Computed values

N2H4(ad) → NH2NH(ad) + H(ad) on EtCp/Rh(211) (EtCp precoverage 1.7 × 10¹⁴ cm⁻²), 1.78 nm² cell / RPBE//rev-vdW-DF2 (remark: any barrier to entering the layer is left out) / Ea,app (from the gas-phase reactant) 0.24 eV
reaction Mo(CH2CHCH2)Cp(CO)2* → Mo(CH2CHCH2)(CO)2* + (Cp)* on Mo(321) precovered with 10.8 H per nm², 1.67 nm² cell / r²SCAN+rVV10//rev-vdW-DF2 (remark: the same calculation in rev-vdW-DF2 missed its lab check on clean surfaces' barriers; the barrier may be too high, as the path starts above the reactants' lowest state) / Ea,app (from the gas-phase reactant) -3.08 eV